Ru(0001)-p(2×2)-O (θ = 1/4, hcp sites), intact adsorbed NF3, θ = 0.99 nm⁻² | r²SCAN on r²SCAN+rVV10 geometries (remark: at best metastable, as a reacted form is lower) | work function with the adsorbate present 5.02 eV
polar o-phase of Hf₀.₅Zr₀.₅O₂ (Pca2_1) with Si substituting 6.25% of the cations and 1.56% of the O sites left vacant without charge compensation, no applied stress, one SQS realization with cell contents Hf₁₅Zr₁₅Si₂O₆₃ | r²SCAN+rVV10 | Born effective charge Z* of Si (average) 3.58 e | Born effective charge Z* of Hf (average) 5.26 e | Born effective charge Z* of Zr (average) 5.25 e | Born effective charge Z* of O (average) -2.62 e
Pd solute at the CSL-matched Cu(111)‖Ru(0001) interface, one solute atom per 0.72 nm², with Ru strained -2.7% and -2.7% to fit a 13:12 surface-cell match at 16.1° rotation | r²SCAN (remark: not checked against measurements; an idealized interface, with no sites tried inside the Ru; the conductor would break within itself first) | solute free-surface segregation energy, Cu fracture surface vs bulk Cu substitutional site (negative if favourable) -0.19 eV
amorphous HfO₂ with 6.7 OH per 100 Å² of surface, reaction [C5H7O2]* + HfCp2Cl2 → Cl* + [C5H7O2]Hf(C5H5)2Cl* (HfCp2Cl2 = dichlorobis(cyclopentadienyl)hafnium) at a full inhibitor layer of acetylacetone (enol) (bound by Hacac + OH* → C5H7O2* + H2O; 3.3 per nm²), supercell area of 1.19 nm² | optB88-vdW//r²SCAN+rVV10 (remark: not checked against measurements; from a constrained structure, not a true saddle; one patch of a glass that a learned potential made) | ETS relative to the separated reactants 1.25 eV | surface reaction barrier starting from the adsorbed state 2.19 eV
amorphous Ga-Zn oxide (Ga:Zn = 1:2), Zn atom (bonded to 4 O at 1.89 to 2.09 Å), defect-free, quenched sample 2 | r²SCAN with semicore states (remark: such values missed their lab check; a learned potential made the glass) | ⁶⁷Zn C_Q -26.1 MHz
InGaZnO₄ in the amorphous state, O atom (bonded to 2 In and 1 Ga; 3.86 Å from the defect) at interstitial H (charge +1; as a hydroxyl; nearest metals In at 2.6 Å, In at 2.7 Å, Ga at 3.0 Å, Ga at 3.0 Å and Zn at 3.4 Å) | HSE06 on r²SCAN geometries (remark: such values missed their lab check; a learned potential made the glass) | NQCC C_Q for ¹⁷O 5.68 MHz
tetragonal Mo5Si3 (space group I4/mcm) | PBEsol + Boltzmann transport (remark: the same calculation in r2SCAN missed its lab check; the mean free path is too short for Boltzmann transport to be reliable) | electrical resistivity due to phonon scattering at 373 K, current along a 53.4 micro-ohm cm | electron-phonon resistivity at 373 K along [001] 62.8 micro-ohm cm | orientationally averaged phonon-limited resistivity at 373 K 56.2 micro-ohm cm
amorphous In-Zn-O with In:Zn = 1:1, O atom (of those within 4 Å) whose 1s level changes most at interstitial H (charge -1) | LAK on r²SCAN geometries (remark: such values missed their lab check; a learned potential made the glass; some sites may ionize in a larger cell; some sites include a lasting rearrangement of the glass; most sites probably have a lower form) | ¹⁷O NMR quadrupolar coupling magnitude abs(C_Q), averaged over 16 sites 3.02 MHz | unsigned ¹⁷O QCC (C_Q), min. over 16 sites 1.38 MHz | maximum absolute nuclear quadrupole coupling constant C_Q of oxygen-17 among 16 sites 5.65 MHz | ¹⁷O C_Q magnitude std. dev. (1σ, 16 sites) 1.15 MHz | mean absolute nuclear quadrupole coupling constant C_Q of oxygen-17 across the 3 sites bonded to 2 indium and 1 zinc neighbours 4.93 MHz | mean absolute nuclear quadrupole coupling constant C_Q of oxygen-17 across the 4 sites bonded to 2 indium and 2 zinc neighbours 2.17 MHz
interstitial N in the subsurface of Si-terminated tetragonal MoSi₂(112), N: 1.2 at./nm², strongest-binding site 2.15–4.3 Å deep | rev-vdW-DF2 | largest host-lattice atomic displacement u_max 0.49 Å | energy cost of distorting the host lattice 1.35 eV
hydroxylated m-ZrO₂(1̄11), bridging OH coverage 4.5 nm⁻², MoO2Cl2 adsorbed on a full inhibitor layer of ethanol (bound by EtOH + OH* → C2H5O* + H2O; 4.5 per nm²), surface cell area 1.33 nm², p = 10 Pa | transition-state theory on HSE06-D3(BJ)//r²SCAN+rVV10 (remark: not checked against measurements; with estimated vibrations) | common logarithm of the fraction of sites occupied by the intact molecule at equilibrium at 400 °C, disregarding reactions -0.1
Cu2O(100) with 5.6 bridging OH per nm² (a model of copper's native oxide), tetrakis(dimethylamido)hafnium adsorbed on a full inhibitor layer of ethanol (bound by EtOH + OH* → C2H5O* + H2O; 5.6 per nm²), less one molecule per cell,, 1.43 nm² cell | transition-state theory on HSE06-D3(BJ)//r²SCAN+rVV10 (remark: not checked against measurements; with estimated vibrations) | decadic logarithm of the molecular desorption rate constant in s⁻¹ at 150 °C 11.8
MgCp2 adsorbed on α-cristobalite SiO2(101) with 2.4 OSiMe3 and 2.4 OH per nm², molecular adsorption, coverage 0.61 nm⁻² | rev-vdW-DF2//r²SCAN+rVV10 (remark: not checked against measurements; one of several forms of this termination) | binding energy to the surface (negative if bound) -0.41 eV
amorphous Ga-Zn-O with Ga:Zn = 1:5, Zn atom (bonded to 4 O at 1.96 to 2.02 Å), pristine, quenched model 1 | r²SCAN (remark: such values missed their lab check; a learned potential made the glass) | ⁶⁷Zn C_Q 16.6 MHz | EFG tensor asymmetry 0.55
Si(100)-(2×1), with one H on each dimer atom, then modified (H replaced by F: 6.8 per nm²), recoil ejection of F from the surface, kick along the outward normal to the F atom, which has 1 F-Si bond to the surface and is outermost, 1.18 nm² cell at 0 K, one trajectory after a recoil of 6.914 eV | r²SCAN molecular dynamics | force on F at 6.73 fs (positive back toward the surface) 4.15 eV/Å | force on F at 14.88 fs (positive back toward the surface) 3.20 eV/Å | force on F at 25.39 fs (positive back toward the surface) 1.98 eV/Å | force on F at 36.53 fs (positive back toward the surface) 1.17 eV/Å | force on F at 53.04 fs (positive back toward the surface) 0.51 eV/Å | force on F at 72.19 fs (positive back toward the surface) 0.42 eV/Å
zinc-blende GeSi (space group F-43m), Ca on Si's site, ordered model, neutral, Ca relaxed off the site | HSE (remark: rough, as its electronic state depends on the k-points; rough, as it relaxed to another structure than r2SCAN's; that move may be an artifact of one k-point; rough, as its distortion may be an artifact of one k-point) | shortest Ca–Ge distance among the neighbors of Ca and of its initial site 2.86 Å | radial force constant for the shortest Ca–Ge contact (counting Ge atoms neighbouring Ca or its unrelaxed site) 4.6 eV/Å² | distance r(Ca–Ge) for the 2nd to 3rd nearest of the Ge atoms adjacent to Ca or to its site before relaxation 2.88 Å | spring constant for stretching between calcium and each of the 2nd through 3rd closest germanium atoms adjacent to it or to its initial position 3.5 eV/Å² | distance r(Ca–Ge) to the 4th nearest Ge (counting atoms neighbouring Ca or its site before relaxation) 2.98 Å | k_stretch(Ca–Ge) for the 4th closest Ge to Ca among those adjacent to it or to its initial site 2.5 eV/Å²
AlN, As replacing Al (As(Al)), 1E20 defects/cm3 of charge -2, As relaxes away from the ideal site, no phonon scattering by carriers, direction-averaged | HSE06 (partly with r²SCAN force constants) + T-matrix and Boltzmann transport (remark: the same calculation in r2SCAN missed its lab check on dopants that give free carriers; the defect's scattering is probably a little low; from a small supercell, whose images affect the defect strongly) | phonon thermal conductivity at 300 K with defect-induced force-constant changes but no mass difference 110 W/(m·K)